Calculated properties

rhombohedral LiNaRbSb (space group #160); r2SCAN+rVV10 shifted to the HSE06 gap; refractive index at 589 nm (across c): 3.05; refractive index at 589 nm (along c): 3.45
orthorhombic thallium calcium bromide (space group #63); r2SCAN+rVV10 shifted to the HSE06 gap; refractive index at 589 nm (along a): 2.03; refractive index at 589 nm (along b): 2.04; refractive index at 589 nm (along c): 2.03
monoclinic Ta2MnZn2O8 (space group #15); r2SCAN+U shifted to the HSE06 gap; refractive index at 589 nm (at 42° from a): 2.10; refractive index at 589 nm (along b): 2.12; refractive index at 589 nm (at 42° from c): 2.14
Tm(NO3)3 (space group P21/c); r2SCAN+rVV10 shifted to the HSE06 gap; refractive index at 589 nm (along b): 1.68; refractive index at 589 nm (at 36° from a): 1.70; refractive index at 589 nm (at 39° from c): 1.81